## phosphosilicate glass with one P to eight Si (modelled as Si32P4O74), reaction P-O + HBr → P-Br + H-O of one molecule with one P-O bond, at one 1.58 Å bond picked for a low transition state and for a low product, with the attacked P bonded to 4 O, and the leaving O to 1 P and 1 Si at an angle of 143° to the bond, in the product
r²SCAN+rVV10 results
remark: the glass is a bond-switching model
leaving-group distance d(P–O_lg) at the attacked P: 3.44 Å
distance between the attacked P and the Br of the molecule: 2.19 Å
r(Br_mol···H_transferred): 5.51 Å
distance between the leaving O and the transferred H: 0.98 Å

## reaction Al(iPr-amd)(CH3)2* → Al(iPr-amd)(CH3)* + CH3* on Al-terminated NiAl(100), iPr-amd: N,N'-diisopropylacetamidinate
harmonic transition-state theory on RPBE//rev-vdW-DF2 results
remark: the reactant is unbound in this method, so this means little
log10(k1/s⁻¹), forward step, T = 200 °C: 8.9
log10(k1/s⁻¹), forward step, T = 300 °C: 9.7
log10(k1/s⁻¹), forward step, T = 400 °C: 10.2

## zinc-blende ZnS (F-43m), Cl on S's site next to Na on Zn's site, in its lowest form at each charge
r2SCAN results
remark: not checked against measurements
isotropic elastic dipole in charge state 0 (positive for lattice expansion): 7.6 eV

## tungsten silicide (WSi2) (#139), off-center B on W's site
RPBE results
remark: not checked against measurements; only metastable, as the same atoms are lower as a pair
formation energy relative to the most stable B site in the extreme Si-rich limit, where a native defect has zero formation energy: 0.36 eV

## m-hafnium dioxide, arsenic substituting for oxygen, threefold-coordinated O site, charge state +1, As relaxed off-site into an interstitial–vacancy-like configuration, free-carrier scattering neglected, defect concentration 1×10²⁰ cm⁻³
HSE06 (partly with r²SCAN force constants) + T-matrix and Boltzmann transport results
remark: the same calculation in r2SCAN missed its lab check on dopants that give free carriers; the defect's scattering is probably a little low; the host's anharmonic force constants fit less well than usual
average rate of phonon scattering by defects at 1.5 THz: 23 ns⁻¹
average rate of phonon scattering by defects at 2 THz: 100 ns⁻¹
average rate of phonon scattering by defects at 3 THz: 91 ns⁻¹
average rate of phonon scattering by defects at 4 THz: 99 ns⁻¹
average rate of phonon scattering by defects at 6 THz: 140 ns⁻¹
average rate of phonon scattering by defects at 8 THz: 130 ns⁻¹

## gallium(III) antimonide (GaSb) (#216), under uniaxial tension along [110], all other stress components relaxed
r2SCAN results
transverse strain perpendicular to the loading direction and to [001] at 1% tensile strain: 0.0 %
transverse strain perpendicular to the loading direction and to [001] at 2.5% tensile strain: 0.0 %
transverse strain perpendicular to the loading direction and to [001] at 5% tensile strain: -0.1 %
transverse strain perpendicular to the loading direction and to [001] at 7.5% tensile strain: -0.1 %
transverse strain perpendicular to the loading direction and to [001] at 10% tensile strain: 0.0 %
transverse strain perpendicular to the loading direction and to [001] at 12.5% tensile strain: 0.0 %

## Hf0.5Zr0.5O2 with the monoclinic P21/c structure and dual cation substitution by Sc (3.12%) and P (3.12%), fully relaxed Hf15Zr15ScPO64 supercell, one special quasi-random structure
r2SCAN results
remark: not checked against measurements
total energy difference with respect to the polar Pca2_1 polymorph: -45.5 meV per formula unit

## densified a-SiO2 with one extra Rh atom, q = 0, average of the lowest-energy sites of the cells
DD-PBE0 on r²SCAN geometries results
remark: not checked against measurements; the glass is a bond-switching model
dissolution energy with respect to a free Rh atom: -0.65 eV

## wurtzite AlN (P63mc), Ag on Al's site, charge 0, spin 1, about C1 symmetry, nucleus: Al with 4 N at 1.87 to 1.89 Å, 1.87 Å from the atom with the most spin, the lower in axial coupling's size of 2 such
HSE06 results
remark: the isotropic part lacks core polarization
²⁷Al isotropic hyperfine coupling constant: -9.24 MHz
²⁷Al anisotropic hyperfine constant b (A∥ = a + 2b): 0.27 MHz

## surface reaction SiH2(CH3)2_ads → SiH2CH3_ads + CH3_ads over W(110)
rev-vdW-DF2 results
remark: this method missed its lab check; it probably has a faster way to split
barrier height from the adsorbed reactant to the transition state: 0.43 eV
energy of the activated complex relative to the reactant in the gas phase: -1.88 eV

## α-cristobalite SiO2(101) with 4.9 single silanols per nm², band of the symmetric Hf-N stretch of N bonded to two C and Hf (mixed with the rock of CH3 bonded to N; symmetric N-C stretch of CH3 bonded to N; one mode per cell) at the reacting site after the step Zn-O-H* + Hf(NMe2)4 → Zn-O-Hf(NMe2)3* + HNMe2 (earlier: ZnMe2 binds at O-H and loses Me as CH4, then H2O replaces the grafted group's Me with OH, releasing CH4), 1.6 nm² cell
PBEsol results
remark: not checked against measurements; the product may have lower forms; rough, from few k-points
integrated IR absorption intensity per cell, summed over both in-plane polarisations: 6.4 km/mol

## bare rutile TiO2(110), ordered monolayer of the phosphonic acid C10H6F17O3P (R-PO(OH)2 → RPO3H* + H*, R = 1H,1H,2H,2H-perfluorodecyl, H* on a surface anion), 3.49 molecules per nm², 2 per cell
rev-vdW-DF2 results
remark: not checked against measurements; sensitive to the slab's thickness
grafting energy per molecule from the vapour onto the ungrafted surface (favourable when negative): -2.77 eV
reaction energy per unit area relative to the uncoated surface and gas-phase molecules (negative = favorable): -9.6 eV/nm²